First-principles data

Task: estimate the r²SCAN molecular dynamics result for the recoil ejection of SiBr from the surface of Si(111), with one H on each top Si atom, then modified (H replaced by Br: 7.8 per nm²) (kick along the outward normal to the group SiBr as a whole, which has 3 Si-Si bonds to the surface and whose Si lies 2.23 Å below the highest atom, 1.15 nm² cell at 0 K, one trajectory after a recoil of 16.16 eV).
Answer: force on the SiBr group directed back towards the surface at 9.69 fs 3.10 eV/Å, force on the SiBr group directed back towards the surface at 19.92 fs 4.36 eV/Å, force on the SiBr group directed back towards the surface at 30.5 fs 3.79 eV/Å, force on the SiBr group directed back towards the surface at 41.6 fs 2.43 eV/Å, force on the SiBr group directed back towards the surface at 55.24 fs 1.70 eV/Å and force on the SiBr group directed back towards the surface at 67.69 fs 1.61 eV/Å